[r2SCAN meta-GGA] Pb3Cd2S5 in I4/mmm, -1.5% biaxial strain in the (100) plane (remark: doubtful): mean electron effective mass = 0.24 electron masses
[HSE06+D3] C10H12N4O5Se in P1, #1 (remark: doubtful: two programs disagree under rVV10): mean electron effective mass = 4.63 electron masses